Within DFT-r2SCAN, NaCuF3 in P21/c (remark: elastically unstable) is found to have a crystal density of 4.10 g/cm^3.
Within DFT-r2SCAN, La2PdPt4Sb3 in #115 is found to have a crystal density of 11.5 g/cm^3.
SrYAuTe2S in #63 was studied in r2SCAN+rVV10, where its crystal density equals 6.73 g/cm^3.
Within DFT-r2SCAN, CaIn2Sn2 in Cmcm is found to have a crystal density of 6.35 g/cm^3.
CuZn3O(PO4)2 in #12 was studied in DFT-r2SCAN (remark: elastically unstable), where its crystal density equals 4.66 g/cm^3.
CoNi6Pt in P-6m2 was studied in DFT-r2SCAN, where its crystal density equals 11.2 g/cm^3.
Within r2SCAN+rVV10, C11H16Ag4I4N4 in #13 is found to have a crystal density of 3.61 g/cm^3.
BaGa7 in C2/m was studied in DFT-r2SCAN (remark: elastically unstable), where its crystal density equals 5.97 g/cm^3.